iron solute at the Σ5 (310)[001] coincidence-site-lattice symmetric tilt boundary in bcc molybdenum, substitutional at the most compressed Mo site, one solute per 0.78 nm² by r2SCAN (remark: this method missed its lab check) => E_seg relative to a substitutional site in bulk Mo (negative if bound) 0.03 eV